At the rigid-ion Morse (force field) level, BaSrSnO₄ in Cmcm shows a mean atomic volume of 16 Å³ per atom.